Crystal, Space group, System, Method, Remark, Result
AgCuO2, C2/m, "r2SCAN structure, axes b < c < a", r²SCAN + Boltzmann transport with a constant mean free path, "not checked against measurements; its Fermi surface is small, so slight doping could change this greatly; it has a gap, or nearly one, in some functional, so may be no metal; the lattice has imaginary phonons at 295 K in one or more functionals", "transverse orbital magnetoresistance Δρ/ρ (averaged over three axes, with field times mean free path at 100 T nm) 2.1 %; transverse orbital magnetoresistance Δρ/ρ (averaged over three axes, with field times mean free path at 1000 T nm) 100 %; longitudinal orbital magnetoresistance Δρ/ρ (averaged over three axes, with field times mean free path at 100 T nm) 0.61 %; longitudinal orbital magnetoresistance Δρ/ρ (averaged over three axes, with field times mean free path at 1000 T nm) 17 %"
H/Si(111) (initially one H atop each surface Si) with 2.6 × 10¹⁴ cm⁻² of added HCl, -, "recoil ejection of SiCl3 from the surface, one run with SiCl3 recoiling as a unit at an initial 4.052 eV along the outward normal, bound to the surface by 1 Si–Si bond, its Si starting 0.82 Å below the uppermost atom, 1.15 nm² supercell at 0 K", r²SCAN molecular dynamics, -, greatest force pulling the SiCl3 back 2.12 eV/Å; rise of the SiCl3 at the greatest force 1.36 Å; angle of its flight from the normal (as the SiCl3 comes clear) 2 degrees; kinetic energy of its lateral motion (as the SiCl3 comes clear) 0.00 eV; kinetic energy of its rotation and vibration (as the SiCl3 comes clear) 0.05 eV; kinetic energy of the slab (as the SiCl3 comes clear) 0.61 eV
monoclinic HfO2(-111) hydroxylated to 2.3 bridged and 2.3 terminal OH groups/nm², -, "C atom (in C9H21HfO3; bonded to H, O and 2 C; one of 3 alike) of the adsorbed product of the step O-H* + Hf(OiPr)4 → O-Hf(OiPr)3* + iPrOH, areal coverage of 0.76 per square nanometer", PBEsol ΔSCF on r²SCAN+rVV10 geometries, "its lab check passed, but had no case like this; the product may have lower forms", "core-level C 1s binding energy (from the vacuum level of the adsorbate-free surface, calibrated to one measured line) 291.84 eV"
bare W(110), -, "reaction [S]* + HfCpCl3 → Cl* + [S]Hf(C5H5)Cl2* (HfCpCl3 = trichloro(cyclopentadienyl)hafnium) at a full inhibitor layer of butanethiol (bound by BuSH → C4H9* + S* + ½ H2; 2.7 per nm²), 1.48 nm² cell, gas at 10 Pa", transition-state theory on rev-vdW-DF2//r²SCAN+rVV10, "not checked against measurements; an unconfirmed saddle; the product can fall back, so it assumes a further step that takes 1 s; the separated products may be too high; the top may be a constrained point on the way into the layer; with estimated vibrations", "log10 of the net rate per site in s⁻¹, ignoring competing reactions (150 °C) -12.8; log10 of the net rate per site in s⁻¹, ignoring competing reactions (250 °C) -13.2; log10 of the net rate per site in s⁻¹, ignoring competing reactions (350 °C) -13.4"
zincblende InP, F-43m, "H_i defect, charge +1, C3v symmetry, local vibrational mode: the 2nd highest of 4 found about its light atoms, a bend or wag of H across its bond to P, 2-fold degenerate", PBEsol at r²SCAN's lattice, further local modes may be missing, "harmonic wavenumber (64-site cell, one k-point) 415 cm-1"
self-trapped holes (a peroxide at charge +2) in amorphous In-Ga oxide (In:Ga = 3:1), -, "on atoms within a few Å of an O site at the top of the valence band, originally bonded to In at 2.02 Å, In at 2.05 Å, In at 2.10 Å", r2SCAN, "a learned potential made the glass; not checked against measurements, and a related check on crystals missed; one site in one model", transition level below conduction band (+2/0) 1.25 eV; transition level above valence band (+2/0) 0.14 eV
amorphous SiO2 film surface with an areal OH density of 4.1/nm², -, "reaction C4H11O3Si* + H* → Si(nBu)(OH)3 at a full inhibitor layer of butyltrihydroxysilane (bound by Si(nBu)(OH)3 + H* → SiC4H11O2* + H2O; 2.8 per nm²), A = 1.45 nm² per cell", transition-state theory on rev-vdW-DF2//r²SCAN+rVV10, r2SCAN+rVV10 missed its lab check on layers' densities and losses; a higher saddle may lie on the way; one patch of a glass that a learned potential made; the saddle covers only part of the step; the slab has a lower form, Arrhenius activation energy of the forward reaction (250 °C) 1.63 eV; log10 of the rate constant of the forward reaction in s⁻¹ (250 °C) -1.8; log10 of the reverse rate constant in s⁻¹ (250 °C) 10.2
the Σ5 (310)[001] symmetric tilt grain boundary in rutile TiO2, -, -, r2SCAN, may depend on the cell's size, shortest O-O distance 2.50 Å; shortest O-Ti distance 1.78 Å; shortest Ti-Ti distance 2.95 Å
N_O defect in a-In-Ga-Zn-O with a cation ratio of In:Ga:Zn = 10:1:1, -, "O site, original bond lengths 2.03 Å (Zn) and 2.13, 2.16, 2.37 Å (In)", DD-PBE0, "a learned potential made the glass; not checked against measurements, and a related check on crystals missed; one site in one model; includes a lasting rearrangement of the glass", transition level below conduction band (+1/-1) 0.74 eV; transition level above valence band (+1/-1) 1.95 eV
one Ta-for-Al substitution 1.1 Å deep in Al3Ta(110) with Al termination, -, -, rev-vdW-DF2, this method missed its lab check on pure metals, "substitution energy (Ta taken from solid Ta, Al returned to solid Al) 0.90 eV; segregation energy (from the like site 4.0 Å deep, negative if this site is favored) -0.02 eV"
m-ZrO2, -, "F_i defect, charge -1, atom: O with 3 Zr at 2.07 to 2.14 Å, 1 F at 2.28 Å and 2 O at 2.48 to 2.65 Å, 2.3 Å from the defect", HSE06 ΔSCF on r²SCAN geometries, such values missed their lab check, core-level O 1s binding-energy shift (relative to the same site in the perfect crystal) -0.53 eV; core-level O 1s binding-energy shift (relative to the mean over O's sites in the perfect crystal) -0.78 eV
the reaction cyclo[C(CHC)CHCHCHCH]* → CHCHCHC(CH)CHC* on Ru(0001) precovered with 3.9 O per nm², -, 1.02 nm² cell, optB88-vdW//rev-vdW-DF2, the same calculation in rev-vdW-DF2 missed its lab check on clean surfaces' barriers, "energy of the transition state less that on the clean surface, both relative to the gas 0.87 eV"